Calculated properties

| Formula | Symmetry | Functional | Result |
|---|---|---|---|
| RuPdAl2 | Fm-3m | DFT (r2SCAN) | Ru 4d orbital occupancy per atom 7.8; occupied Ru 4d band centre relative to E$_{F}$ -2.76 eV; Pd 4d orbital occupancy per atom 9.3; occupied Pd 4d band centre relative to E$_{F}$ -4.78 eV; Al 3p orbital occupancy per atom 2.0; occupied Al 3p band centre relative to E$_{F}$ -4.72 eV |
| monoclinic Sc$_{6}$SnGe$_{2}$S$_{3}$ | C2/m, no. 12 | DFT (r2SCAN) | Sc 3d orbital occupancy per atom 1.8; occupied Sc 3d band centre relative to E$_{F}$ -2.54 eV; Sn 5s orbital occupancy per atom 1.4; occupied Sn 5s band centre relative to E$_{F}$ -7.43 eV; Sn 5p orbital occupancy per atom 3.2; occupied Sn 5p band centre relative to E$_{F}$ -1.91 eV |
| orthorhombic CaAl$_{2}$Si$_{2}$O$_{7}$(OH)$_{2}$·H$_{2}$O | Pnma, no. 62 | DFT (r2SCAN) | O 2p orbital occupancy per atom 5.2; occupied O 2p band centre relative to the VBM -2.81 eV |
| monoclinic Ba$_{2}$RuO$_{5}$(OH) | Cm, no. 8 | DFT (r2SCAN) | Ba 5p orbital occupancy per atom 5.9; occupied Ba 5p band centre relative to the VBM -11.11 eV; Ru 4d orbital occupancy per atom 5.3; occupied Ru 4d band centre relative to the VBM -5.69 eV; O 2p orbital occupancy per atom 4.9; occupied O 2p band centre relative to the VBM -2.77 eV |